DFT (r2SCAN) run on tetragonal Ti2Co3RhIn2 in P-4m2 finished: G = 80 GPa, E-modulus = 206 GPa
r2SCAN+U run on monoclinic ferric oxide (Fe2O3) in C2/m finished: G = 66 GPa, E-modulus = 175 GPa; vs experiment: Fe2O3 (hematite, R-3c): shear modulus 91 GPa (298 K, isotropic average), Young's modulus 275 GPa
DFT (r2SCAN) run on cubic Fe3Zn in Fm-3m finished: G = 52 GPa, E-modulus = 142 GPa
r2SCAN+rVV10 run on monoclinic HfTiMnNiSi2 in P2_1/m finished: G = 107 GPa, E-modulus = 263 GPa
DFT (r2SCAN) run on cubic Ti15FeC16 in Im-3m finished: G = 191 GPa, E-modulus = 461 GPa
DFT (r2SCAN) run on trigonal BaNi3Ir2O12 in P-3 finished: G = 59 GPa, E-modulus = 153 GPa
DFT (r2SCAN) run on tetragonal Hf3W2Tc4Zn in P4/mmm finished: G = 114 GPa, E-modulus = 292 GPa
DFT-PBEsol run on orthorhombic CrTh2N3 in Immm finished: G = 116 GPa, E-modulus = 293 GPa
DFT (r2SCAN) run on LuZrO3F in P21 finished: G = 79 GPa, E-modulus = 204 GPa
r2SCAN+U run on RbAgFeF6 in Pnma finished: G = 28 GPa, E-modulus = 74 GPa
r2SCAN+rVV10 run on diindium pentatelluride(I) finished: G = 10 GPa, E-modulus = 27 GPa
r2SCAN+U run on trigonal Fe6InRh5O18 in P-31m finished: G = 81 GPa, E-modulus = 215 GPa
DFT (r2SCAN) run on monoclinic BaMnFeS4 in C2/m finished: G = 18 GPa, E-modulus = 46 GPa
DFT (r2SCAN) run on tetragonal Mn2IrPd in I4/mmm finished: G = 85 GPa, E-modulus = 219 GPa
r2SCAN+rVV10 run on tetragonal BaTeSe2 in P-42_1m finished: G = 25 GPa, E-modulus = 61 GPa
DFT (r2SCAN) run on cubic LiMn3N in Pm-3m finished: G = 63 GPa, E-modulus = 155 GPa